Calculated properties

Ta [Im-3m] (-1% biaxial strain in the (001) plane) was studied in GGA-PBEsol, where its density of states within about 0.2 eV of the Fermi level equals 1.288 states/eV per atom, its mean Fermi velocity equals 6.184 10⁵ m/s, its energy relative to the unstrained cell equals 3.541 meV/atom and its mean in-plane stress, positive in tension equals -2.943 GPa.
Mn2SbP2 [P6_3/mmc, no. 194] was studied in rev-vdW-DF2, where its lattice constant a equals 3.191 Å, its lattice constant c equals 17.66 Å, its density equals 6.261 g/cm³ and its mean distance to the nearest neighbour equals 2.371 Å.
Zn3S2Se [Imm2, no. 44] (-3% equibiaxial strain in (010), other strain components zero) was studied in GGA-PBEsol, where its static permittivity equals 8.8.
Fe4PbSi3 [R3, no. 146] was studied in GGA-PBE, where its net moment equals 0.52 μB/atom.
Within GGA-PBEsol, MgZnO2 [R3m] is found to have an energy of formation of -2.05 eV/atom.
TiNbCu4 [Amm2, no. 38] (under biaxial strain of +1% in the (001) plane) was studied in LDA (VWN), where its density of states within about 0.2 eV of the Fermi level equals 0.664 states/eV per atom.
Within GGA-PBEsol, Cd4SiS6 [Cc, no. 9] ([010], [100] shear strain component = +1.8%) is found to have a mean distance to the nearest neighbour of 2.338 Å, a shortest distance from S to its first shell of neighbours of 2.116 Å and a longest distance from S to its first shell of neighbours of 2.539 Å.
ordered In0.25Ga0.75Se [P3m1, no. 156] (under biaxial strain of +1% in the (0001) plane) was studied in r2SCAN+rVV10, where its mean electron mass equals 0.12 m_e.
Within GGA-PBEsol, V3PdCu3Mg [P4mm, no. 99] (under biaxial strain of +1.2% in the (001) plane) is found to have a volume of 13.3 Å³/atom.
Within GGA-PBE, RuNi6Al [P4/mmm, no. 123] (under uniaxial strain of +1.6% in the [110] direction) is found to have a mean transverse strain of -0.591 %.
VAu4Zn9 [C2/m, no. 12] was studied in GGA-PBE, where its largest spin moment on one atom equals 1.400 μB.
ordered Hg0.8Zn0.2Se [I-4m2, no. 119] was studied in Stillinger-Weber (force field), where its bulk modulus equals 54 GPa.
Within GGA-PBEsol, RbAu4In2 [I4/mcm, no. 140] (under uniaxial strain of +1.6% in the [001] direction) (remark: doubtful) is found to have a density of states within about 0.4 eV of the Fermi level of 0.359 states/eV per atom and an energy relative to the unstrained cell of 1.261 meV/atom.
CoCuAl3 [I4mm, no. 107] was studied in GGA-PBE, where its density of states within about 0.2 eV of the Fermi level equals 0.390 states/eV per atom.
Within revPBE+D3(BJ), Mg5ZnO6 [C2/m, no. 12] (under biaxial strain of -0.75% in the (010) plane) is found to have a mean electron mass of 0.33 m_e.
TlAgNiF4 [I4mm, no. 107] (at the lattice parameters of TlNaNiF4) was studied in LDA+U, where its largest spin moment on one atom equals 1.767 μB.
MgInAlO4 [R3m, no. 160] (at a pressure of 1.5 GPa) was studied in GGA-PBEsol, where its change in volume equals -0.874 %.
Within GGA-PBEsol, CdBe3Te4 [P-43m, no. 215] is found to have a Poisson's ratio (Hill average) of 0.280, a longitudinal speed of sound in a polycrystal of 4.128 km/s, a transverse speed of sound in a polycrystal of 2.281 km/s and an elastic Debye temperature of 258.9 K.
Within GGA-PBEsol, TiSi [Cmmm, no. 65] (Amm2 starting geometry) is found to have a computed band gap of 0.00 eV. In experiments on TiSi (Pnma), the band gap is 0 eV (metallic, no gap).
Within GGA-PBE, ordered Nb0.5Ta0.5 [Pm-3m, no. 221] is found to have a density of states within about 0.2 eV of the Fermi level of 1.461 states/eV per atom, a mean Fermi velocity of 5.513 10⁵ m/s, a shear modulus (Hill average) of 49.52 GPa, a Young's modulus (Hill average) of 136.6 GPa, an elastic constant C11 of 264.6 GPa and an elastic constant C12 of 150.0 GPa.
Within PET-OMAD-S (machine-learned potential), L12 ScAl3 is found to have a volume of 16.9 Å³/atom.
Sr2NbWO6 [P4/m] (at 8 GPa) was studied in DFT-LDA, where its density of states within about 0.2 eV of the Fermi level equals 0.230 states/eV per atom.
pyrochlore AgTaO3 [Fd-3m] (+2.4% biaxial strain in the (110) plane, other dimensions held) was studied in HSE, where its computed band gap equals 2.39 eV.
Within GFN1-xTB (tight binding), Sn3Ge5 [Pm] (+3% shear strain between [100] and [010]) is found to have an energy relative to the unstrained cell of 1.737 meV/atom and a shear stress of 0.725 GPa.
Ga4AlBSb6 [Cm, no. 8] was studied in GGA-PBEsol, where its density equals 5.428 g/cm³, its mean distance to the nearest neighbour equals 2.523 Å, its lattice constant a equals 15.73 Å, its lattice constant b equals 4.207 Å, its lattice constant c equals 10.06 Å and its β of the conventional cell equals 105.8 °.
YbGeP2 [P3m1, no. 156] (at a pressure of 2 GPa) was studied in r²SCAN, where its volume equals 24.2 Å³/atom.
Within MACE-MPA-0 (machine-learned potential), NbSnS3Se [P3m1, no. 156] (remark: doubtful: it includes the strain energy of another functional's geometry) is found to have an energy of formation of -0.58 eV/atom.
MoAsI [Pnma] was studied in optB88-vdW (remark: doubtful: it includes the strain energy of another functional's geometry), where its energy of formation equals 0.00 eV/atom.
Within GGA-PBEsol, MgCd3Zn2S6 [P3m1, no. 156] is found to have a computed smallest direct gap of 1.369 eV.
Within GGA-PBE, MoSiC2 [Pm, no. 6] (ordered, space group Pm, 50% unlike pairs) is found to have a density of 5.243 g/cm³ and a mean distance to the nearest neighbour of 1.936 Å.
Within GGA-PBE, MnSe [R-3m] (+2% biaxial strain in the (0001) plane, other dimensions held) is found to have a mean distance to the nearest neighbour of 2.733 Å, a shortest distance from Mn to its first shell of neighbours of 2.733 Å and a longest distance from Mn to its first shell of neighbours of 2.733 Å.
tetragonal BaNi2As2 [I4/mmm, no. 139] (at a pressure of 1.5 GPa) was studied in GGA-PBE, where its density of states within about 0.2 eV of the Fermi level equals 0.771 states/eV per atom.